When an O vacancy with 2 of its neighboring O swapped for 2 N, near the a-HfO₂/a-InGa₃Zn₂O₈ interface (distance from interface 1 into the amorphous InGa₃Zn₂O₈: 0.7 Å) is calculated with TASK (remark: one site in one model; involves a charge at which two N have bonded as N2 or its anion; the defect moves or rebonds away from this site; includes a wider rearrangement of the stack; the same calculation in HSE06 missed its lab check), the transition level above valence band of amorphous InGa3Zn2O8 (+5/0) is 1.57 eV.

When nitrogen on the oxygen site near the interface of a-Al₂O₃ on a-InGa₃Zn₂O₈ (interface 1, depth 0.2 Å into a-InGa₃Zn₂O₈, CN(Al) = 1, CN(Ga) = 1, CN(Zn) = 1) is calculated with TASK (remark: one site in one model; the glass itself may hold the carrier; includes a wider rearrangement of the stack; not converged with the cell's size; the same calculation in HSE06 missed its lab check), the transition level above valence band of amorphous InGa3Zn2O8 (+2/0) is 0.90 eV.